* gas-phase ion-pair formation e⁻ + InMe(OH)2 → InMe(OH)⁺ + OH⁻ + e⁻: B2GP-PLYP-D3(BJ)//ωB97X-D3(BJ) (remark: not checked against measurements) thermodynamic threshold energy at 0 K 8.62 eV
* amorphous mixed oxide of indium, gallium and zinc in the atomic proportions 1:3:6, O atom (bonded to 1 In and 3 Zn at 1.94 to 2.13 Å), defect-free, quenched sample 3: HSE06 on r2SCAN geometries (remark: such values missed their lab check; a learned potential made the glass) nuclear quadrupole coupling constant C_Q of ¹⁷O -3.48 MHz
* amorphous InGaZnO4 (cooled at 3 K/ps), Zn atom (bonded to 4 O; 2.86 Å from the defect) at interstitial H (charge +1; as a hydroxyl; nearest metals Zn at 2.5 Å, In at 2.6 Å, Ga at 2.9 Å, Zn at 2.9 Å and Zn at 3.1 Å): HSE06 on r2SCAN geometries (remark: such values missed their lab check; a learned potential made the glass; includes a lasting rearrangement of the glass; the sign means little, as η is near 1) C_Q (e²qQ/h) of ⁶⁷Zn 42.8 MHz
* gaseous MoO2(Me-amd)2, Me-amd: N,N'-dimethylacetamidinato: PBE0-D3(BJ) Mo-O bond length (central atom to ligand) 1.687 Å, min. d(Mo-N) (central atom–ligand) 2.066 Å, longest Mo–N distance from central atom to ligand 2.310 Å, intrinsic atomic orbital (IAO) charge of the central Mo atom 1.70 e, Bader partial charge on the Mo centre 2.65 e
* RhCl adsorbed on Rh(111) with an Cl precoverage of 6.0 nm⁻², 1.01 nm² cell: rev-vdW-DF2 (remark: an adsorbed state may be short-lived) net adsorbate charge (Bader partitioning of the electron density) -0.08 e, ΔWF on adsorption 0.54 eV, highest harmonic vibrational frequency of the adsorbate 381 cm⁻¹
* Cu$_2$O(100) with 5.6×10¹⁴ cm⁻² bridging OH (copper native oxide model), reaction Ru(chd)(CO)3 → Ru(chd)(CO)2* + CO (Ru(chd)(CO)3 = tricarbonyl(1,3-cyclohexadiene)ruthenium), 1.43 nm² cell: r2SCAN+rVV10 Bader atomic charge of the O atom taking part in the reaction, at the transition state -1.18 e, Bader atomic charge of the Ru atom taking part in the reaction, at the transition state 0.73 e, Bader atomic charge of the C atom taking part in the reaction, at the transition state 1.02 e
* amorphous Si$_{36}$N$_{22}$C$_{28}$H$_{54}$ (SiCN:H, [H] = 39 at.%), one NH3 molecule, at one cell's bottleneck, centred 1.9 Å from the nearest atom of the undisturbed glass, closest contact N to H 2.02 Å, at the transition state: r2SCAN+rVV10 (remark: the glass is a bond-switching model) 7th largest harmonic wavenumber of the guest species with the host immobilized 430 cm⁻¹, 8th largest harmonic wavenumber of the guest species with the host immobilized 350 cm⁻¹, 9th largest harmonic wavenumber of the guest species with the host immobilized 250 cm⁻¹, 10th largest harmonic wavenumber of the guest species with the host immobilized 220 cm⁻¹, 11th largest harmonic wavenumber of the guest species with the host immobilized 210 cm⁻¹
* amorphous Si3N4 with 4.3 NH2 and 4.3 NH per nm², reaction N-H* + HfCp(NMe2)3 → N-Hf(C5H5)(NMe2)2* + HNMe2 (HfCp(NMe2)3 = (cyclopentadienyl)tris(dimethylamido)hafnium) at a full inhibitor layer of hexafluoroacetylacetone (enol) (bound by Hhfac + NH2* → C5HO2F6* + NH3; 1.7 per nm²), less one molecule per cell,, 1.16 nm² cell: rev-vdW-DF2//r2SCAN+rVV10 (remark: not checked against measurements; its edge-sharing tetrahedra may be unusually reactive; one patch of a glass that a learned potential made; the slab has a lower form) transition-state energy relative to the separated reactants -0.25 eV, activation barrier relative to the adsorbed state 0.72 eV, increase in TS energy caused by the inhibitor, relative to the uninhibited surface, each at its best site 0.06 eV, ΔE$_r$ for forming the adsorbed products from the non-interacting reactants -0.76 eV, reaction energy from the separated reactants to the separated products -0.50 eV
* methylated amorphous SiO$_2$ with 2.8 × 10¹⁴ Si-CH$_3$/cm² and 1.4 × 10¹⁴ OH/cm² (SiOCH model), reaction O-H* + Si2Cl6 → O-Si(SiCl3)Cl2* + HCl at a full inhibitor layer of (dimethylamino)trimethylsilane (bound by SiMe3(NMe2) + H* → SiC3H9* + C2H7N; 0.7 per nm²), 1.45 nm² cell: r2SCAN+rVV10 (remark: not checked against measurements; one patch of a glass that a learned potential made; the slab may have a lower form) transition-state energy relative to the separated reactants 0.89 eV, activation barrier relative to the adsorbed state 1.40 eV, increase in TS energy caused by the inhibitor, relative to the uninhibited surface, each at its best site 0.60 eV, ΔE$_r$ for forming the adsorbed products from the non-interacting reactants -0.31 eV, reaction energy from the separated reactants to the separated products 0.04 eV
* amorphous TiO2 with 4.1 OH per nm², reaction [C4H12NSi]* + Ru(tmm)(CO)3 → [C4H12NSi]Ru(tmm)(CO)2* + CO (Ru(tmm)(CO)3 = tricarbonyl(trimethylenemethane)ruthenium) at a full inhibitor layer of bis(dimethylamino)dimethylsilane (bound by SiMe2(NMe2)2 + H* → SiC4H12N* + C2H7N; 2.0 per nm²), 1.46 nm² cell, gas at 10 Pa: transition-state theory on HSE06-D3(BJ)//r2SCAN+rVV10 (remark: not checked against measurements; an unconfirmed saddle; one patch of a glass that a learned potential made; with estimated vibrations) log10 of the forward rate constant from the adsorbed state (s⁻¹) at 250 °C -6.2
* gas-phase reaction SiH3(hmds) → SiH2 + SiMe3(NHSiMe3), hmds: bis(trimethylsilyl)amido: transition-state theory on ωB97M-V//PBE0-D3(BJ) (remark: not checked against measurements) log10 of the HPL rate constant k∞ in s⁻¹ at 200 °C -19.5, log10 of the HPL rate constant k∞ in s⁻¹ at 300 °C -13.8, log10 of the HPL rate constant k∞ in s⁻¹ at 400 °C -9.7
* polar orthorhombic (Pca21) ZrO$_2$ with Ga on 12.5% of the cation sites and F on 6.25% of the anion sites, stress-free, one quasi-random Zr28Ga4O60F4 cell, uniform polarization reversal through the tetragonal structure: DFT-LDA (remark: not checked against measurements) ΔE$_{sw}$ (switching barrier) 39.9 meV per formula unit, end-point energy difference of the switching path (final minus initial) at fixed dopant arrangement 39.2 meV per formula unit, c-axis spontaneous polarization, half the polarization change on switching 40.3 μC cm⁻²
* the gas-phase dissociative electron attachment e⁻ + CF3I → CF3 + I⁻: B2GP-PLYP-D3(BJ)//ωB97X-D3(BJ) (remark: not checked against measurements) thermodynamic threshold energy at 0 K -0.75 eV
* amorphous In-Ga-Zn oxide (In:Ga:Zn = 4:2:3), O atom (bonded to 2 In and 2 Zn; 3.34 Å from the defect) at interstitial H (charge +1; as a hydroxyl; nearest metals Zn at 2.3 Å, Zn at 2.4 Å, Zn at 2.4 Å, In at 2.5 Å and Ga at 3.0 Å): r2SCAN meta-GGA (remark: not checked against measurements; a learned potential made the glass; without the cell's charged background, about 0.2 eV higher per unit of positive charge; with the core hole its sign may differ) O 1s BE shift (initial state only) vs. mean O BE of the defect-free film -0.20 eV, initial-state oxygen 1s core-electron binding energy minus that of the same atom without the defect 0.30 eV
* adsorbed H atom on the bare (110) surface of tungsten, coverage 0.88 per nm²: r2SCAN+rVV10 Bader net charge on the adsorbed molecule or its fragments -0.50 e, adsorbate-induced work-function shift, Δφ -0.03 eV, absolute Hirshfeld spin moment of the adsorbate 0.00 μ_B
* amorphous In-Zn oxide (In:Zn = 1:2), Zn atom (bonded to 4 O at 1.89 to 2.17 Å), defect-free, quenched sample 2: LAK on r2SCAN geometries (remark: such values missed their lab check; a learned potential made the glass) C_Q (e²qQ/h) of ⁶⁷Zn 26.8 MHz
* the reaction CHCO* → CHC* + O* on Co(0001): harmonic transition-state theory on RPBE//rev-vdW-DF2 log10(k$_f$/s⁻¹) at 200 °C -4.3, log10(k$_f$/s⁻¹) at 300 °C -1.3, log10(k$_f$/s⁻¹) at 400 °C 0.8, log10(k$_{rev}$/s⁻¹) at 300 °C, per site at unit coverages -2.8
* orthorhombic TiSi$_2$ (#70), 0.2 at.% excess Si, with a the shortest axis and c the longest: RPBE + dilute-defect thermodynamics (remark: the same calculation in r2SCAN missed its lab check on diffusion in compounds; a lower path may exist) effective diffusion activation energy parallel to a at 300 °C, divacancy mechanism, including formation and migration terms 4.68 eV
* gaseous SnCl4(OMe2), name: tetrachloro(dimethyl ether)tin: ωB97X-D3(BJ) zero-point energy 2.392 eV
* out-diffusion of oxygen at the (111) face of platinum, 2.1 O atoms/nm², from its most stable site up to 2.15 Å deep to that on the surface: r2SCAN+rVV10 on rescaled rev-vdW-DF2 geometries zero-point-exclusive overall barrier height 0.86 eV
* the gas-phase reaction MgCp(NH2) → MgCp + NH2: a collision-limit estimate on CCSD(T)//PBE0-D3(BJ) (remark: not checked against measurements) log10 of the upper limit to the high-pressure-limit rate constant (s⁻¹) at 200 °C -22.2, log10 of the upper limit to the high-pressure-limit rate constant (s⁻¹) at 300 °C -15.5, log10 of the upper limit to the high-pressure-limit rate constant (s⁻¹) at 400 °C -10.8
* cyclo[CH(SiH$_2$)CHCHCHCH](ads) on CoSi$_2$(111), Si-terminated: rev-vdW-DF2 net adsorbate charge (Bader partitioning of the electron density) -0.32 e, ΔΦ (after minus before adsorption) at one adsorbate per 1.12 nm² -0.75 eV, highest harmonic vibrational frequency of the adsorbate 3112 cm⁻¹
* the reaction Mo(NH3)F6* → MoF6* + NH3* on Mo/N-terminated β-Mo2N(001): harmonic transition-state theory on r2SCAN+rVV10//rev-vdW-DF2 (remark: the same calculation in rev-vdW-DF2 missed its lab check on barriers; may include the slab's own magnetism) log10(k$_f$/s⁻¹) at 200 °C 2.8, log10(k$_f$/s⁻¹) at 300 °C 4.8, log10(k$_f$/s⁻¹) at 400 °C 6.3
* the gas-phase dissociation SbF5⁻ → SbF4⁻ + F: ωB97M-V//ωB97X-D3(BJ) (remark: not checked against measurements; unsure, as CCSD(T) disagrees) dissociation energy at 0 K 2.71 eV
* O-site vacancy in amorphous quaternary In–Ga–Zn–O, In:Ga:Zn = 3:1:2, 168-atom sample no. 4: HSE06 + transition-state theory with r2SCAN prefactors (remark: a learned potential made the glass; not checked against measurements; corrected for the glass's own relaxation) log10 of the defect diffusion coefficient in cm²/s at 100 °C, with the Fermi level at the CBM and trapping at charge 0 -24.3, log10 of the defect diffusion coefficient in cm²/s at 200 °C, with the Fermi level at the CBM and trapping at charge 0 -19.3, log10 of the defect diffusion coefficient in cm²/s at 300 °C, with the Fermi level at the CBM and trapping at charge 0 -16.0, log10 of the defect diffusion coefficient in cm²/s at 400 °C, with the Fermi level at the CBM and trapping at charge 0 -13.7
* Si(110) with a monolayer of H (one on each outermost Si atom), etch step (*Si)(*SiH)2SiF + H2O(g) → (*SiH)2SiF(OH) + *SiH (H2O breaking the Si-Si back bond), 1.25 nm² cell: HSE06-D3(BJ)//r2SCAN+rVV10 (remark: r2SCAN+rVV10 missed its lab check on barriers; a higher saddle may lie on the way) E$_a$ (from the adsorbed state) 1.27 eV, transition-state energy relative to the separated reactants 1.06 eV, ΔE‡_rev 1.46 eV
* clean Mo(110), MoO2Cl2 adsorbed on a full inhibitor layer of 1-hexyne (bound by BuCCH → C6H9* + ½ H2; 5.9 per nm²), less one molecule per cell,, 1.54 nm² cell: r2SCAN+rVV10 (remark: it binds more strongly between the inhibitors) closest approach of the molecule's Mo to any inhibitor H atom 3.01 Å, vertical position of the precursor's Mo atom relative to the topmost non-hydrogen atom of the unperturbed layer, positive above 0.8 Å, Bader charge of the adsorbate -0.31 e
* amorphous gallium-zinc oxide (1:2 Ga:Zn), Ga atom (neighbours O at 1.79, 1.84 and 1.86 Å; H at 1.65 Å; nearest metal Zn at 2.98 Å; 1.65 Å from the defect) at an O vacancy holding one H (charge +1; as H on metal; the missing O was bonded to 2 Ga and 1 Zn; nearest metals Ga at 1.8 Å, Zn at 1.9 Å, Zn at 2.5 Å, Ga at 3.2 Å and Zn at 3.6 Å): LAK ΔSCF on r2SCAN geometries (remark: not checked against measurements; a learned potential made the glass; includes a lasting rearrangement of the glass; without the cell's charged background, about 0.2 eV higher per unit of positive charge) Ga 2p core-level binding energy shift relative to the Ga average in the defect-free film -0.07 eV
* decomposition of *CCHCH$_2$CCCHCHC to *CCH$_2$CHC and *CCHCHC on CN-modified Ru(0001) (CN coverage 2.0 nm⁻²), 1.02 nm² cell: harmonic transition-state theory on optB88-vdW//rev-vdW-DF2 (remark: the same calculation in rev-vdW-DF2 missed its lab check on clean surfaces' barriers; close to its periodic image, so may depend on the cell's size) log10(k$_f$/s⁻¹) at 200 °C 4.1, log10(k$_f$/s⁻¹) at 300 °C 5.7, log10(k$_f$/s⁻¹) at 400 °C 6.8, log10(k$_{rev}$/s⁻¹) at 300 °C, per site at unit coverages 1.6
* C at the Σ11 (332)[1$\bar{1}$0] STGB in fcc Cu, interstitial, 0.83 solute atoms per nm²: LAK + Landauer transport (remark: the same calculation in r2SCAN missed its lab check on pure metals' clean boundaries; may not be converged) segregation-induced change in GB specific resistance 0.068 fΩ m², RA product 0.255 fΩ m², mean reflection coefficient for electrons 22.2 %, Landauer–Büttiker conductance per unit area 0.8706 ×10¹⁵ S/m²
* antimony-doped 3C-SiC (F-43m) with [Sb_C] = 4.5×10²⁰ cm⁻³ (0.926% of that sublattice), periodic array of neutral dopants, at the undoped r2SCAN lattice, no spin-orbit coupling: TASK on r2SCAN geometries (remark: not checked against measurements) doping-induced valence band edge shift (aligned at the host cores) 0.172 eV, unfolded spectral weight of the valence band maximum 52 %, antimony character of the valence band edge 18 %, doping-induced conduction band edge shift (aligned at the host cores) -0.060 eV, remaining spectral weight at the bottom of the conduction band 98 %, Sb contribution to the conduction band minimum 1.7 %
* 2H-AlN, Ge-for-N substitution, net spin 0 μB at charge +5 and 1 μB at charge +4: HISS (remark: one charge is never the lowest (negative U); an unsure charge correction) mass-weighted atomic displacement between the relaxed +5 and +4 charge states 8.68 amu^½ Å, peak atomic displacement for the +5/+4 charge-state pair 0.85 Å